Calculations on GaAlN2 (P3m1) (+2% uniaxial strain along [0001]) with DFT (PBEsol) yield a volume of 11.1 Å³/atom.
With DFT (PBEsol), we obtain for Al3Cu (I4/mmm) a volume of 14.8 Å³/atom.